Computed values

[V(NH<sub>3</sub>)(H<sub>2</sub>O)<sub>5</sub>]²⁺(aq) (octahedral, quartet) was studied in ωB97M-V/SMD//B3LYP-D4 with no outer waters, where its Wiberg bond order from V to ammonia equals 0.31, its lowest Wiberg bond order from V to water equals 0.23 and its highest Wiberg bond order from V to water equals 0.24.
gaseous Nb(O)HEt2⁺ (doublet, rearranged, cation of: diethylhydridooxoniobium) was studied in ωB97X-D3(BJ), where its Hirshfeld charge on the Nb atom equals 0.81 e, its Hirshfeld charge on the O atom equals -0.32 e, its Hirshfeld spin population on the Nb atom equals 0.86 and its Hirshfeld spin population on the O atom equals -0.02.